DFT results

crystal & case & functional & remark & result \\
\hline
non-crystalline Ga-Zn oxide of metal composition Ga:Zn = 5:1 & Ga atom (neighbours O at 1.82, 1.84, 1.84 and 1.90 Å; H at 2.16 Å; nearest metal Ga at 2.93 Å; 2.16 Å from the defect) at interstitial H (charge 0; as H on metal; nearest metals Zn at 1.9 Å, Ga at 2.2 Å, Ga at 2.8 Å, Ga at 2.9 Å and Ga at 3.0 Å) & r2SCAN & a learned potential made the glass; this form is never the stable one in HSE06 & s contribution to the local spin moment in the PAW sphere -0.005 electrons; atomic p spin population (PAW sphere) -0.002 electrons; d contribution to the atomic spin moment inside the PAW sphere 0.011 electrons \\
SiSiSi(ads) → Si$_2$(ads) + Si(ads) on the Ru(0001) surface & - & harmonic transition-state theory on optB88-vdW//rev-vdW-DF2 & the same calculation in rev-vdW-DF2 missed its lab check on barriers; an adsorbate's atoms are at most weakly bonded to each other & log10 k$_f$(200 °C) in s⁻¹ 10.6; log10 k$_f$(300 °C) in s⁻¹ 10.9; log10 k$_f$(400 °C) in s⁻¹ 11.1; lg(k$_{rev}$/s⁻¹) at 300 °C, site-normalised, unit coverages 10.5 \\
hydroxylated m-HfO$_2$(-111) with 2.3 terminal and 2.3 bridging OH groups per nm² & band of the O-H stretch of hydrogen-bonded OH bonded to two Hf (the lower in wavenumber of 2 such; one mode per cell) at the reacting site after the step O-H* + Hf(OMe)4 → O-Hf(OMe)3* + MeOH, 1.3 nm² cell & rev-vdW-DF2 & not checked against measurements; the product may have lower forms & out-of-plane IR intensity per cell 16 km/mol \\
Hf$_{0.5}$Zr$_{0.5}$O$_2$ with the monoclinic P21/c structure and dual cation substitution by Y (6.25%) and Ta (6.25%) & stress-free, one quasi-random Hf14Zr14Y2Ta2O64 cell & LDA & not checked against measurements & calculated band gap (counting any defect levels) 3.5 eV \\